Simulation summary

Compound & Theory & Distance between the Nb and C atoms of the reacting bond in the first reactant [Å] & Mayer's bond order for the reacting niobium-carbon bond in the first-listed reactant & Hirshfeld charge of Nb in the first reactant [e] & Length of the reacting H–N bond in the second reactant [Å] & H–N Mayer bond order in the second reactant (reacting bond) \\
\hline
gas-phase protolysis NbCp(CO)4 + N2H4 → Nb(NH2NH)(CO)4 + CpH & ωB97X-D3(BJ) & 2.38 & 1.92 & 0.33 & 1.02 & 0.99 \\